First-principles data

Task: estimate the a mean-field microkinetic model on rev-vdW-DF2 (worse than guessing on published processes) result for thermal ALD of Al3Ti on Al-terminated Al3Ti(110) from Ti(N(CH3)2)2Cl2, then AlCl3, then H2 (doses: 10 Pa for 2 s then 100 Pa for 10 s then 100 Pa for 10 s, with 5 s purges) (remark: this model missed its lab check; growth from the precursor alone may be false; the model has no sink for the precursor's carbon, so any that stays limits growth; saturation is unsure, as dense layers rebuild the surface; no growth of Al3Ti, with solid TiC favoured; that may be false, as this functional puts deposition too far uphill; not yet steady).
Answer: net Al growth per cycle (200 °C) -0.0060 atoms/nm² and net Ti growth per cycle (200 °C) 0.00 atoms/nm²

Q: What does a mean-field microkinetic model on RPBE//rev-vdW-DF2 (worse than guessing on published processes) give for thermal ALD of CoAl on Al/Co-terminated CoAl(110) from Co(iPr-amd)2, then Al(CH3CH(CH2)CH3)3 (doses: 10 Pa for 2 s then 100 Pa for 10 s, with 5 s purges, iPr-amd: N,N'-diisopropylacetamidinate) (remark: this model missed its lab check; the precursor already loosens a ligand as it lands; the model has no sink for the precursor's carbon, so any that stays limits growth; the precursor may be bound too weakly, as this method favours another spin; no growth of CoAl; that may be false, as this functional puts deposition too far uphill)?
A: The net Al growth per cycle (400 °C) is 0.00 atoms/nm² and the net Co growth per cycle (400 °C) is 0.00 atoms/nm².

Task: estimate the a mean-field microkinetic model on RPBE//rev-vdW-DF2 (worse than guessing on published processes) result for the TiF4/AlCl3/H2 thermal ALD process for TiAl on Al-terminated γ-TiAl(110) (doses: 10 Pa for 2 s then 100 Pa for 10 s then 100 Pa for 10 s, with 5 s purges) (remark: this model missed its lab check; saturation is unsure, as dense layers rebuild the surface; etching; that may be false, as this functional puts deposition too far uphill; the amount may depend on the film's assumed reach).
Answer: net Al growth per cycle (300 °C) -7.5 atoms/nm², net Ti growth per cycle (300 °C) -7.5 atoms/nm², net Al growth per cycle (400 °C) -7.5 atoms/nm² and net Ti growth per cycle (400 °C) -7.5 atoms/nm²

Q: What does a mean-field microkinetic model on r2SCAN+rVV10//rev-vdW-DF2 (worse than guessing on published processes) give for three-step thermal ALD of RuAl with RuCl4, Al(CH3)2Cl and H2 pulses, in that order, on Al-terminated RuAl(100) (doses: 10 Pa for 2 s then 100 Pa for 10 s then 100 Pa for 10 s, with 5 s purges) (remark: this model missed its lab check; growth from the precursor alone may be false; the precursor may be bound too weakly, as this method favours another spin; saturation is unsure, as dense layers rebuild the surface; no growth of RuAl, with solid C favoured; that may be false, as this functional puts deposition too far uphill)?
A: The net Al growth per cycle (100 °C) is 0.00 atoms/nm² and the net Ru growth per cycle (100 °C) is 0.00 atoms/nm².

Q: What does a mean-field microkinetic model on RPBE//rev-vdW-DF2 (worse than guessing on published processes) give for thermal ALD of NiAl on Al/Ni-terminated NiAl(110) from Ni(CH2CHCH2)2, then Al(CH3)3, then H2 (doses: 10 Pa for 2 s then 100 Pa for 10 s then 100 Pa for 10 s, with 5 s purges) (remark: this model missed its lab check; growth from the precursor alone may be false; the model has no sink for the precursor's carbon, so any that stays limits growth; no growth of NiAl, with solid C favoured; that may be false, as this functional puts deposition too far uphill; not yet steady)?
A: The net Al growth per cycle (300 °C) is 0.00 atoms/nm² and the net Ni growth per cycle (300 °C) is 0.00 atoms/nm².